Simulation summary

Calculations on Bi substituting for Al in CsCl-type AlIr (1 in 16) with DFT (LDA) yield a density of states within about 0.4 eV of the Fermi level of 0.518 states/eV per atom.
Calculations on a neutral Ga-on-Ca antisite defect (Ga_Ca) in Ga4CoCa [Pmma] (24-atom supercell) with DFT-PBEsol yield a density of states within about 0.4 eV of the Fermi level of 0.384 states/eV per atom.
With DFT-PBEsol, we obtain for a neutral vanadium-on-Nb antisite defect in NbTa3VC5 [R3m] (40-atom supercell) a density of states within about 0.4 eV of the Fermi level of 0.385 states/eV per atom.
With DFT-PBEsol, we obtain for Cu4CrFeSi2Se8 [Amm2] a density of states within about 0.4 eV of the Fermi level of 0.347 states/eV per atom, a spin polarisation near the Fermi level of 10.51 %, a largest spin moment on one atom of 3.488 μB and an energy of mixing from Cu2FeSiSe4 and Cu2CrSiSe4 in the I-42m structure of 1.118 meV/atom.
With DFT-HSE06, we obtain for a substitutional Hg impurity at the Zn site (Hg_Zn) in Zn2TiMg [P4/mmm] (1 out of 16) a density of states within about 0.4 eV of the Fermi level of 0.419 states/eV per atom.
Calculations on AgPtSc [P21/m] with DFT-r2SCAN yield a density of states within about 0.4 eV of the Fermi level of 0.480 states/eV per atom.
With TM, we obtain for ordered Ba0.5Sr0.5MgSi [P4mm] a density of states within about 0.4 eV of the Fermi level of 0.171 states/eV per atom.
Calculations on rutile-type ruthenium dioxide with rev-vdW-DF2 yield a density of states within about 0.4 eV of the Fermi level of 0.681 states/eV per atom.
With DFT (LDA), we obtain for Al3PAs2 [C2/m] a density of states within about 0.4 eV of the Fermi level of 0.360 states/eV per atom.
With DFT-HSE06, we obtain for a neutral Co-on-Ta antisite defect (Co_Ta) (next to 12 Co, 2 Nb and 2 Ta) in Co8NbTa2Ti [Pmm2] (24-atom supercell) a density of states within about 0.4 eV of the Fermi level of 0.522 states/eV per atom, a spin polarisation near the Fermi level of 17.74 %, a net spin moment of the cell of 33.16 μB and a largest spin moment on one atom of 2.168 μB.
With DFT-r2SCAN, we obtain for a substitutional Al impurity at the Zn site (Al_Zn) (site 3 of 3) in Zn11Ca [I41/amd] (1 out of 22) a density of states within about 0.4 eV of the Fermi level of 0.193 states/eV per atom.
With DFT-r2SCAN, we obtain for a neutral Ta-site vacancy (v_Ta) (site 1 of 2) in MoVTa4C4 [P-1] (30-atom supercell) a density of states within about 0.4 eV of the Fermi level of 0.391 states/eV per atom.
Calculations on Zr5Sn3C [P63/mcm] with HSEsol yield a density of states within about 0.4 eV of the Fermi level of 0.438 states/eV per atom.
Calculations on Ti substituting for Ta in TaW4Mo [P21/m] (1 in 4) with r2SCAN+SOC yield a density of states within about 0.4 eV of the Fermi level of 0.395 states/eV per atom.
With DFT-PBEsol, we obtain for Al5Ga2Ca2 [P4/mmm] a density of states within about 0.4 eV of the Fermi level of 0.332 states/eV per atom.
With HISS, we obtain for RhPt2Zn4 [I4/mmm] (remark: doubtful: it relaxed to a cell whose proportions differ from the given one's by over 8%) a density of states within about 0.4 eV of the Fermi level of 0.239 states/eV per atom.
With DFT-r2SCAN, we obtain for Ga substituting for Al in Zr5AlPb2 [C2/c] (1 in 4) a density of states within about 0.4 eV of the Fermi level of 0.877 states/eV per atom.
With DFT-HSE06, we obtain for In8Mg4Ba [C2/m] a density of states within about 0.4 eV of the Fermi level of 0.350 states/eV per atom.
Calculations on a neutral vanadium-site vacancy (v_V) (next to 6 Cr, 2 Ru and 6 V) in RuCr3V4 [Pmmm] (32-atom supercell) with DFT-PBEsol yield a density of states within about 0.4 eV of the Fermi level of 0.839 states/eV per atom.
With DFT-PBEsol, we obtain for a neutral Al-on-Nb antisite defect (Al_Nb) (site 2 of 2) in AlRu6Nb2Ti3 [Pmm2] (24-atom supercell) a density of states within about 0.4 eV of the Fermi level of 0.281 states/eV per atom.
With HISS, we obtain for Cu5CdAs2S6Se2 [P1] (near pair) a density of states within about 0.4 eV of the Fermi level of 0.165 states/eV per atom.
Calculations on Ti2NbWCu2 [P4mm] with DFT-PBEsol yield a density of states within about 0.4 eV of the Fermi level of 0.748 states/eV per atom and an energy of mixing from TiWCu and TiNbCu in the P4/nmm structure of 4.014 meV/atom.
With DFT-r2SCAN, we obtain for AlCuIrZr [F-43m] a density of states within about 0.4 eV of the Fermi level of 0.589 states/eV per atom.
Calculations on a neutral Sb-site vacancy (V_Sb) (4-fold site) in Ir4Sr2GeSb3 [P-4m2] (30-atom supercell) with DFT-PBEsol (remark: doubtful: the average over energy may be far from the value at the Fermi level itself, and can even change the other way) yield a density of states within about 0.4 eV of the Fermi level of 0.522 states/eV per atom.
Calculations on a substitutional Y impurity at the Ba site (Y_Ba) in MgSrBa2O [P4/mmm] (1 out of 12) with MS-PBEl yield a density of states within about 0.4 eV of the Fermi level of 0.729 states/eV per atom.
Calculations on Cu4YMg [F-43m] with r2SCAN+rVV10 yield a density of states within about 0.4 eV of the Fermi level of 0.429 states/eV per atom.
Calculations on neutral interstitial F (F_i) in AgKFr2F6 [Fm-3m] (30-atom supercell) with r2SCAN+D4 yield a density of states within about 0.4 eV of the Fermi level of 0.642 states/eV per atom.
With WC, we obtain for Ga2Au4Ag4Sb [C2/m] (remark: doubtful: the k-mesh, or the interpolation on it, may be too coarse) a density of states within about 0.4 eV of the Fermi level of 0.296 states/eV per atom.
With DFT (LDA), we obtain for Ta substituting for Sc in rock-salt ScSe [Fm-3m] (1 in 16) a density of states within about 0.4 eV of the Fermi level of 0.642 states/eV per atom.
Calculations on a substitutional Pb impurity at the Mg site (Pb_Mg) in NiSc2Mg [P4/mmm] (1 out of 8) with r2SCAN+SOC yield a density of states within about 0.4 eV of the Fermi level of 0.684 states/eV per atom.
Calculations on a neutral Ni-site vacancy (V_Ni) (next to 2 Fe, 2 Mn and 8 Ni) in Ni7Pt2FeMn2 [Cmmm] (24-atom supercell) with DFT-HSE06 yield a density of states within about 0.4 eV of the Fermi level of 0.276 states/eV per atom, a spin polarisation near the Fermi level of -19.44 %, a net spin moment of the cell of 35.01 μB and a largest spin moment on one atom of 4.112 μB.
With DFT-HSE06, we obtain for Bi substituting for Te (site 1 of 2) in Y4SiGeTe2 [P2/m] (1 in 8) a density of states within about 0.4 eV of the Fermi level of 0.217 states/eV per atom.